DFT results

V4ZnC2S (P-6m2), neutral C-on-S antisite, 32-atom cell, from the pure elements | HSE06 hybrid DFT (remark: doubtful: it includes the strain energy of another functional's geometry) | E_f: 1.15 eV
B2Cr3 (P4/mbm, tetragonal), (101) surface, thickness t = 7.6 Å | DFT-LDA | theoretical energy gap: 0.00 eV [measured: bulk B2Cr3 (phase not stated): band gap = 0 eV (metallic, no gap)]
AlGa2N3 (Pm, monoclinic), neutral V_Ga (site 4 of 4), relative to the pure elements, supercell of 48 atoms | DFT (PBEsol) | E_f: 7.58 eV
thallium carbonate (Tl2CO3) (C2/m, monoclinic), neutral O_i, relative to the pure elements, supercell of 36 atoms | WC (remark: doubtful: it includes the strain energy of another functional's geometry) | E_f: 0.29 eV